First-principles data

* GdNiSn (space group Pnma): DFT (r2SCAN) interband contribution to ε_2 at 3 eV 12, interband contribution to ε_2 at 5 eV 8.7
* hexagonal CmCd3P3 (space group P6_3/mmc, #194): DFT (r2SCAN) effective mass of holes in the a–b plane 0.37 m0, effective mass of holes in the c direction 1.6 m0
* tetragonal Li2AgPO4 (space group I-42m, #121): DFT (r2SCAN) Ag 4d orbital occupancy per atom 9.9, VBM-referenced center of mass of the occupied Ag 4d partial DOS -1.78 eV, P 3p orbital occupancy per atom 1.1, VBM-referenced center of mass of the occupied P 3p partial DOS -6.22 eV, O 2p orbital occupancy per atom 5.1, VBM-referenced center of mass of the occupied O 2p partial DOS -3.99 eV
* rhombohedral Ra4ScWReO12 (space group R3m, #160): DFT (r2SCAN) heat of formation -2.86 eV per atom
* trigonal Ca2PtZn6 (space group P-3m1, #164): DFT (r2SCAN) unscreened Drude plasma energy 4.94 eV, minimum unscreened plasma energy over polarizations 4.77 eV, lowest bulk plasmon energy 11.67 eV, −ε_1/ε_2 at 633 nm 1.1, fraction of incident sunlight absorbed by an opaque specimen 27 %, luminous transmittance T_lum for a 10 nm thin film 26 %
* tetragonal YPtZnAl2 (space group I4mm, #107): DFT (r2SCAN) real relative permittivity (n² − k²) at 633 nm -6.6, imaginary dielectric function ε_2(633 nm) 14
* rhombohedral calcium cyanamide (CaCN2) (space group R-3m, #166): DFT (r2SCAN) ⟨V_Bader⟩(Ca) 12.4 Å³, ⟨V_Bader⟩(C) 7.5 Å³, ⟨V_Bader⟩(N) 19.0 Å³
* CuMnBr5 (space group C2/c): hybrid DFT (HSE06) largest sphere-integrated Mn moment magnitude 4.04 μ_B, largest sphere-integrated Cu moment magnitude 0.56 μ_B, largest sphere-integrated Br moment magnitude 0.15 μ_B
* Ruddlesden-Popper Sr2ZrO4 (space group I4/mmm, #139): DFT (r2SCAN) EFG V_zz (Sr) -7.53 ×10²¹ V/m², asymmetry parameter of the electric field gradient at Sr 0.00, Sr quadrupolar coupling constant C_Q (absolute value) 55.5 MHz, highest NQR transition frequency for Sr 9.26 MHz, EFG V_zz (Zr) 1.17 ×10²¹ V/m², asymmetry parameter of the electric field gradient at Zr 0.00
* orthorhombic ScHf5Zn6 (space group Immm, #71): DFT (r2SCAN) closest Sc–Zn contact distance 2.82 Å, closest Hf–Zn contact distance 2.84 Å
* orthorhombic Y3Zn2Si3 (space group Cmcm, #63): DFT (r2SCAN) plasma energy ħω_p 2.70 eV, rms band velocity at the Fermi level 3.47 ×10⁵ m/s, bulk resistivity × electron mean free path 25.1 ×10⁻¹⁶ Ω m², ħω_p,min 2.42 eV, maximum Drude plasma frequency 3.04 eV, ρλ along the most favorable axis 20.5 ×10⁻¹⁶ Ω m²
* tetragonal Mg3Zn2Ga (space group P4/mmm, #123): DFT (r2SCAN) bulk modulus B_0 56 GPa
* cubic BaRhGa (space group P2_13, #198): DFT (r2SCAN) abs. cross section per particle volume (small sphere in water, 400–700 nm) 22 μm²/μm³, abs. cross section per particle volume (small sphere in water, 700–1350 nm) 6.6 μm²/μm³
* tetragonal Co2NiGa4 (space group I4/mmm, #139): DFT (r2SCAN) closest Co–Ga contact distance 2.46 Å, closest Ni–Ga contact distance 2.46 Å
* tetragonal La2Ir3AgAs4 (space group P-4m2, #115), 193Ir Mössbauer spectrum: DFT (r2SCAN) average isomer shift relative to Ir metal -0.32 mm/s
* KTl3(SeO3)2 (space group P-3m1): r2SCAN shifted to the HSE06 gap direct absorption onset at α = 1 μm⁻¹ 4.40 eV, calculated offset of the absorption onset above the band gap 0.14 eV, direct absorption onset at α = 10 μm⁻¹ 4.45 eV, direct absorption coefficient at 589 nm 0.00 per μm, maximum theoretical PV efficiency for a 0.5-micrometer-thick absorber (direct absorption only) 0.0 %